Simulation summary

At the HSE06-D3//r2SCAN+rVV10 level, SF4 adsorbed on bare Si(100), with buckled dimers (p(2×2)) (coverage 0.85 per nm², reacted: split into SF (on Si) and 3 × F (on Si), 3 S-F bonds opened) (remark: the same calculation in r2SCAN+rVV10 missed its lab check; other products may be lower) shows an energy of reactive adsorption from the gas phase, negative for exothermic adsorption of -8.58 eV.
According to ωB97M-V//r2SCAN+rVV10, NH2 on trimethylsilylated α-cristobalite SiO2(101) (2.4 OSiMe3 and 2.4 OH per nm²) (coverage 0.61 per nm², reacted: its N on 1 Si, CH3 came loose from the slab, and in the surface 1 Si-C bond opened) (remark: not checked against measurements; one of several forms of this termination; other products may be lower) has an energy of reactive adsorption from the gas phase, negative for exothermic adsorption of -0.88 eV.
According to HSE06-D3//r2SCAN+rVV10, GaMe3 adsorbed on bare Si0.5Ge0.5(100), with buckled dimers (p(2×2)) (coverage 0.82 per nm², reacted: split into GaC2H6 (on Ge) and CH3 (on Si), 1 Ga-C bond opened) (remark: the same calculation in r2SCAN+rVV10 missed its lab check; one random arrangement of the alloy) has an energy of reactive adsorption from the gas phase, negative for exothermic adsorption of -2.72 eV.
At the RPBE-D3//r2SCAN+rVV10 level, SiHCl3 on an amorphous Al2O3 film surface with [OH] = 7.2 nm⁻² (coverage 0.90 per nm², reacted: split into SiOH2Cl2 (with OH from the surface, unbound) and Cl (on Al), 1 Si-Cl bond opened) (remark: not checked against measurements; one small patch, and a learned potential made the glass; the surface is metastable, as it has a lower form; other products may be lower) shows an energy of reactive adsorption from the gas phase, negative for exothermic adsorption of -1.24 eV.
According to vdW-DF2, NH adsorbed on Ru(0001) precovered with 1 ML H in fcc hollows (coverage 0.99 per nm², reacted: NH2 (with H from the surface, on Ru)) (remark: not checked against measurements; other products may be lower) has an energy of reactive adsorption from the gas phase, negative for exothermic adsorption of -3.98 eV.
At the ωB97M-V//r2SCAN+rVV10 level, MeSO3H adsorbed on hydroxylated monoclinic ZrO2(-111), with 4.5 bridging OH per nm² (coverage 0.75 per nm², reacted: split into CH3SO3 (on Zr) and H (on O), 1 O-H bond opened) (remark: not checked against measurements; other products may be lower) shows an energy of reactive adsorption from the gas phase, negative for exothermic adsorption of -2.93 eV.
At the r2SCAN+rVV10 level, ClF3 on an amorphous HfO2 film surface with [OH] = 6.7 nm⁻² (coverage 0.84 per nm², reacted: split into FCl (unbound) and 2 × F (on Hf), 2 Cl-F bonds opened) (remark: not checked against measurements; one small patch, and a learned potential made the glass; other products may be lower) shows an energy of reactive adsorption from the gas phase, negative for exothermic adsorption of -3.24 eV.
At the RPBE-D3//r2SCAN+rVV10 level, Si2Cl6 adsorbed on the clean, buckled-dimer Ge(100)-p(2×2) surface (coverage 0.78 per nm², reacted: split into Si2Cl5 (on Ge) and Cl (on Ge), 1 Si-Cl bond opened) (remark: the same calculation in r2SCAN+rVV10 missed its lab check; other products may be lower) shows an energy of reactive adsorption from the gas phase, negative for exothermic adsorption of -1.64 eV.